Computed values

Q: What does HSE06 give for an aluminum–manganese defect pair (Al_Ga–Mn_Ga) in hexagonal gallium nitride (charge 0, spin 2, about Cs symmetry, nucleus: Ga with 4 N at 1.94 to 1.95 Å, 3.2 Å from the atom with the most spin, mean of 2 alike) (remark: the isotropic part lacks core polarization)?
A: The principal ⁶⁹Ga hyperfine value (smallest in size) is 14.9 MHz, the principal ⁶⁹Ga hyperfine value (middle in size) is 15.4 MHz and the principal ⁶⁹Ga hyperfine value (largest in size) is 18.8 MHz.

Task: estimate the HSE06 result for Al on Ga's site next to Ti on Ga's site in beta-Ga2O3 in C2/m (charge 0, spin 1/2, on the Ga site with 6 O at a mean 2.00 Å and the Ga site with 6 O at a mean 2.00 Å, about C1 symmetry, nucleus: Ga with 4 O at 1.83 to 1.87 Å, 3.29 Å from the atom with the most spin) (remark: rough, as it's sensitive to the k-mesh; the isotropic part lacks core polarization).
Answer: principal ⁶⁹Ga hyperfine value (smallest in size) 42.8 MHz, principal ⁶⁹Ga hyperfine value (middle in size) 43.5 MHz and principal ⁶⁹Ga hyperfine value (largest in size) 47.5 MHz